{"compound": "perovskite BaTiO3 with 4 Hf for Ti in 8 formula units", "system": "one quasi-random cell, stress-free, space group Cc, pseudocubic axes a ≤ b ≤ c, single domain at 0 K and fixed strain", "method": "PBEsol", "remark": "the same calculation in r2SCAN+rVV10 missed its lab check; the cell is polar, so this may be a frozen ferroelectric's response", "minimum eigenvalue of the total (electronic + ionic) dielectric tensor": 56.4, "intermediate principal static dielectric constant": 63.0, "ε_static (largest eigenvalue)": 65.3}
{"compound": "gaseous GaBr2", "system": "name: gallium dibromide", "method": "ωB97M-V//ωB97X-D3(BJ)", "weight of Br-centered 4p orbitals in the vertical-ionization hole orbital [%]": 43, "weight of Ga-centered 4s orbitals in the vertical-ionization hole orbital [%]": 36, "weight of Ga-centered 4p orbitals in the vertical-ionization hole orbital [%]": 16, "fraction of the orbital vacated by vertical ionization not spanned by the occupied free-atom shells [%]": 6, "RMS radius of the vertically ionized orbital [Å]": 2.1}
{"compound": "Al2O3 on (0001)-oriented Al0.25Ga0.75N", "system": "N atom (bonded to 1 H at 1.02 Å and 3 Al at 1.92 to 1.93 Å; 1.1 Å into the Al0.25Ga0.75N from the interface at the N face (000-1) of Al0.25Ga0.75N) in a stack", "method": "r2SCAN ΔSCF on HSE06 geometries", "remark": "atoms' shifts narrowly missed their lab check; one small model of the interface; the glass has partly ordered", "N 1s chemical shift from the average binding energy in the bulk-like region of the Al0.25Ga0.75N [eV]": 0.78}
{"compound": "O vacancy with added H near the amorphous Al2O3/amorphous In3GaZn2O8 interface", "system": "0.4 Å from interface 1 on the amorphous In3GaZn2O8 side", "method": "HSE06", "remark": "one site in one model; shallow levels aren't counted; the passivant doesn't stay bonded at the defect; its depth differs with its charge", "thermodynamically stable charge state for all Fermi levels in the gap of amorphous In3GaZn2O8 [e]": 3}
{"compound": "thermal ALD of Al3Ti on Al-terminated Al3Ti(110) from Ti(N(CH3)2)3Cp, then Al(CH3)3", "system": "doses: 10 Pa for 2 s then 100 Pa for 10 s, with 5 s purges", "method": "a mean-field microkinetic model on optB88-vdW//rev-vdW-DF2 (worse than guessing on published processes)", "remark": "this model missed its lab check; the model has no sink for the precursor's carbon, so any that stays limits growth; saturation is unsure, as dense layers rebuild the surface; no growth of Al3Ti, with solid AlN favoured; that may be false, as this functional puts deposition too far uphill; not yet steady", "net Al atom uptake per ALD cycle at 300 °C [atoms/nm²]": 0.0091, "net Ti atom uptake per ALD cycle at 300 °C [atoms/nm²]": 0.00}
{"compound": "aqueous-phase Si–C bond cleavage by H2O in SiF3-CH2CH2SiH3 (SiC or SiCO cluster model)", "system": "associative route in pure H₂O, 3 explicit waters in addition to the reactants", "method": "ωB97M-V/SMD//B3LYP-D4", "remark": "this method missed its lab check", "ΔE_elec of the reactant complex vs. separated reactants [kJ mol⁻¹]": -20.7, "electronic energy of the first saddle point (Si–O bond making with 2 H transfers) relative to the separated-reactant asymptote [kJ mol⁻¹]": 8.5, "E_elec rel. to isolated reactants (INT, adduct) [kJ mol⁻¹]": -20.8, "electronic energy of the second transition state (Si–C bond breaking with 3 hydrogen transfers) with respect to the isolated reactants [kJ mol⁻¹]": 102.4, "electronic energy change from the isolated reactants to the product complex [kJ mol⁻¹]": -119.1}
{"compound": "SiO2(101) (α-cristobalite, single SiOH: 4.9 nm⁻²)", "system": "Cl atom (in Cl2H2MoO2; bonded to Mo) of the adsorbed product of the step O-MoCl3(OH)* + H2O → O-MoCl2(OH)2* + HCl (earlier: MoCl5 binds at O-H and loses Cl as HCl, then H2O replaces the grafted group's Cl with OH, releasing HCl), coverage 0.61 × 10¹⁴ cm⁻²", "method": "r2SCAN on r2SCAN+rVV10 geometries", "remark": "the product may have lower forms", "atoms-in-molecules (AIM) charge on Cl in the ground state [e]": -0.47, "final-state Bader charge of Cl, including the core-hole charge [e]": 0.13, "number of electrons gained by the adsorbate on core-hole formation from Bader analysis, which overestimates the charge transfer": 0.20}
{"compound": "otherwise H-covered Si(001)-2×1, with one Sb atom in the nearest like top site that isn't bonded to the site", "system": "reaction SiH2Cl2(g) → SiH2Cl* + Cl* (dissociative adsorption) at the two atoms of one dimer (bare Si and bare Si), no H on Sb, 2.36 nm² cell", "method": "r2SCAN+rVV10", "Si-Si bond length of the newly formed bond in the product [Å]": 2.33, "d(Cl-Si) of the new bond, product [Å]": 2.09}